{"formula": "hexagonal CsCdCl3", "sg": "P63/mmc", "xc": "r²SCAN+rVV10 with independent particles and HSE06's gap", "α(589 nm) [per μm]": 0.00}
{"formula": "orthorhombic NbOCl2", "sg": "Pmn21", "case": "gap: HSE06, wavelength: 589, thickness: 500", "xc": "r²SCAN with independent particles and HSE06's gap", "α(589 nm) [per μm]": 1.24, "maximum theoretical power conversion efficiency (PCE) of a solar absorber layer 500 nm thick [%]": 12.9, "independent-particle electronic dielectric constant": 4.86}